First-principles data

* Cu3 Ni2(0 0 1) [C2/m], 12.1 Å slab: DFT (PBE) WF 4.54 eV
* Ge2 Pd2 Sr1(1 0 0) [I4/mmm], 6.5 Å slab: WC WF 3.39 eV